Calculated properties

Calculations on ordered MgSe0.75S0.25 in Pm-3m with r2SCAN (remark: doubtful: it includes the strain energy of another functional's geometry) yield an energy of mixing from MgSe and MgS in the Fm-3m structure of 15.71 meV/atom.